Simulation summary

When Cr2Sr2CsF11 [I4/mmm, #139] is calculated with r2SCAN+U, the first-order pressure coefficient of the electronic gap is -4.8 meV/GPa, the computed V(dE_g/dV) is 0.22 eV, the computed direct-gap volume deformation potential aV is -0.57 eV, the volume scaling exponent of the magnetic moment is 0.04 and the incompressibility K is 45.9 GPa.

When Rb2Ce2S5 [Cmce] is calculated with r2SCAN+rVV10, the first-order pressure coefficient of the electronic gap is 0.5 meV/GPa, the computed V(dE_g/dV) is -0.02 eV, the computed direct-gap volume deformation potential aV is -0.04 eV and the incompressibility K is 44.9 GPa.

When BiNiHo [F-43m, #216] is calculated with DFT (r2SCAN) (remark: 4f levels left out), the first-order pressure coefficient of the electronic gap is 3.8 meV/GPa, the computed V(dE_g/dV) is -0.35 eV, the computed direct-gap volume deformation potential aV is -8.54 eV and the incompressibility K is 91.2 GPa.

When NiNb2Te2O10 [P-1] is calculated with r2SCAN+U, the first-order pressure coefficient of the electronic gap is -27.4 meV/GPa, the computed V(dE_g/dV) is 1.85 eV, the computed direct-gap volume deformation potential aV is 1.94 eV, the volume scaling exponent of the magnetic moment is 0.01 and the incompressibility K is 67.6 GPa.